Simulation summary

crystal	symmetry	system	method	remark	result
Sr2Pb2SiGe	Imma	on the lattice of Sr2Ca2SiGe	DFT (PBEsol)	-	theoretical band gap 0.00 eV
V₂Ti₂C₃	R3m	under an applied pressure of 12 GPa	GFN1-xTB (tight binding)	-	volume 9.5 Å³ per atom
BeZn6Te7	R3	-	PET-OMAD-S (machine-learned potential)	-	energy of formation -0.39 eV per atom
NbCu3Al	Cmcm	+0.75% uniaxial strain along [001]	DFT (PBEsol)	-	density of states within about 0.2 eV of the Fermi level 0.456 states/eV per atom; energy relative to the unstrained cell 0.219 meV/atom; uniaxial stress, positive in tension 0.714 GPa
MgSc2HfO6	P-6m2	-	r2SCAN meta-GGA	-	volume 12.1 Å³ per atom
AuK₂	P6/mmm	in the unit cell of K₂Cu	r2SCAN meta-GGA	-	density of states within about 0.2 eV of the Fermi level 0.372 states/eV per atom; mean Fermi velocity 6.491 10⁵ m/s; elastic constant C11 9.06 GPa; elastic constant C12 19.05 GPa; elastic constant C13 0.98 GPa; elastic constant C33 24.23 GPa
CdBa₃O₄	Cmmm	in the unit cell of Ba₃SrO₄	MGGAC	-	mean electron mass 0.37 electron masses
Ta₂LaSi₂C	P4/mmm	-	MACE-MPA-0 (machine-learned potential)	-	lowest optical phonon at the zone centre (negative if imaginary) 88.74 cm⁻¹
Cu₂USr₂S₅	C2/m	[001] axis strained uniaxially by +2%	DFT (PBEsol)	-	theoretical band gap 0.00 eV
V₂CaBaO₇	C2	-	PET-OMAD-S (machine-learned potential)	-	bulk modulus 62 GPa
A15 Mo3Pt	Pm-3n	at 20 GPa	HSE12s	doubtful: the cells may be in different spin or electronic states, so their differences needn't come from the stated change	density of states within about 0.2 eV of the Fermi level 0.612 states/eV per atom
CuPtBa₂Sb₂	P6̄m2	-	r2SCAN meta-GGA	-	density of states within about 0.2 eV of the Fermi level 0.414 states/eV per atom